Calculated properties

formula; case; functional; remark; result
TiO2:Sn (rutile, 1 Sn_Ti in 8 f.u.); (110) film clamped to the lattice of RuO2, space group C2/m, the ideal rutile cell's axes a ≤ b, single domain at 0 K and fixed strain; r2SCAN+rVV10 with PBEsol's Born charges and ε∞; "this method missed its lab check; functionals disagree on whether it's polar; undoped rutile TiO2 comes out much too soft"; "permittivity between fields of ±1 MV/cm (normal to the film) 330; polarization induced by 1 MV/cm (normal to the film) 29.14 μC/cm²; energy density stored at 1 MV/cm (normal to the film) 9.64 J/cm³"
a single Rh adatom at an A step (with a square microfacet), with Ru in every second site of its edge, of Rh(111); -; transition-state theory on PBEsol; "the same calculation in r2SCAN+rVV10 missed its lab check on barriers; the added element's arrangement is assumed"; "rate per path of hopping along the step's foot (25 °C) 0.00088 s⁻¹; rate per path of hopping along the step's foot (100 °C) 1.3 s⁻¹; rate per path of hopping along the step's foot (250 °C) 5100 s⁻¹; rate per path of hopping along the step's foot (400 °C) 510000 s⁻¹"
one Na atom on a perfect GaS monolayer without a substrate; -; rev-vdW-DF2 on r2SCAN+rVV10 geometries; the same calculation in r2SCAN+rVV10 missed its lab check; "binding energy (at its deepest site, against the free atom, positive if bound) 0.76 eV; energy relative to the free atom (at the transition state for passing through) 1.53 eV"
gas-phase dissociative ionization e⁻ + PH2Me → PH2⁺ + CH3 + 2 e⁻; -; PBE0-D3(BJ)//ωB97X-D3(BJ); not checked against measurements; thermochemical threshold energy at 0 K 12.95 eV
methylated amorphous SiO2 with 2.8 Si-CH3/nm² and 1.4 OH/nm² (model of SiOCH); "reaction CHO2* + H2 → HCOOH + H* at a full inhibitor layer of HCOOH (bound by HCOOH + OH* → CHO2* + H2O; 1.4 per nm²), in-plane cell area 1.45 nm²"; ωB97M-V//r2SCAN+rVV10; "r2SCAN+rVV10 missed its lab check on layers' densities and losses; one patch of a glass that a learned potential made; the slab may have a lower form"; "activation barrier (from the adsorbed state) 2.03 eV; transition-state energy (relative to the separated reactants) 1.94 eV; reaction energy (from the separated reactants to the adsorbed products) 0.68 eV; reaction energy (from the separated reactants to the separated products) 1.02 eV; desorption energy of the gaseous product 0.34 eV"
isolated Kr⁰–Pd⁰ atom pair; minimum-energy electronic state among those found; scalar-relativistic r2SCAN; -; "highest occupied orbital energy (0.7 Å apart) -3.06 eV; highest occupied orbital energy (0.8 Å apart) -3.79 eV; highest occupied orbital energy (0.9 Å apart) -5.26 eV; highest occupied orbital energy (1 Å apart) -5.97 eV; highest occupied orbital energy (1.1 Å apart) -6.39 eV; highest occupied orbital energy (1.2 Å apart) -6.50 eV"
amorphous InGaZnO4 of low density (5.24 g/cm³); "In atom (with a share of the trapped electrons; neighbours O at 2.04 and 2.19 Å; nearest metal In at 2.86 Å; 1.75 Å from the defect) at an O vacancy (charge 0; the missing O was bonded to 2 In and 2 Zn; nearest metals In at 1.8 Å, In at 2.2 Å, Zn at 2.5 Å and Zn at 2.6 Å)"; HSE06 ΔSCF on r2SCAN geometries; "not checked against measurements; a learned potential made the glass"; core-level In 3d binding-energy shift (relative to its element's mean in the defect-free film) 0.80 eV
am-In2O3; O atom (bonded to 3 In at 2.04 to 2.11 Å), no defects, quench #2; HSE06 on r2SCAN geometries; "such values missed their lab check; a learned potential made the glass; the sign means little, as η is near 1"; quadrupole coupling C_Q of ¹⁷O -3.83 MHz
a-Si3N4 with an areal density of 4.3 per nm² for NH2 and 4.3 per nm² for NH; AlCl3 adsorbed, in-plane cell area 1.16 nm²; rev-vdW-DF2//r2SCAN+rVV10; "not checked against measurements; one patch of a glass that a learned potential made; the slab has a lower form"; molecular adsorption energy (negative if bound) -2.34 eV
gaseous BH(NH2)⁺; singlet, cation of: amidohydridoboron; ωB97X-D3(BJ); -; "Hirshfeld charge on the B atom 0.60 e; Hirshfeld charge on the lone H on the central B 0.08 e; Hirshfeld charge on the amido ligand 0.32 e"
AlN(10-10) surface carrying 8.6 adsorbed chlorine atoms per nm², with no adsorbates beforehand; 0.93 nm² slab cell; r2SCAN+rVV10; a rebuilt layer, which a real surface needn't reach; "highest occupied level of the slab's upper half (relative to vacuum) -7.56 eV; lowest unoccupied level of the slab's upper half (relative to vacuum) -5.76 eV"
water attack on a SiF3-CH(SiH3)2 cluster representing SiC or SiCO with Si–C bond rupture in aqueous medium; 3 additional explicit water molecules, pure water, associative mechanism; PBE0-D3(BJ)/SMD//B3LYP-D4; "this method missed its lab check; the change with temperature is unreliable"; "log10 of the Eyring rate per bond in s⁻¹ (80 °C, in pure water) -9.6; log10 of the Eyring rate per bond in s⁻¹ (160 °C, in pure water) -7.0"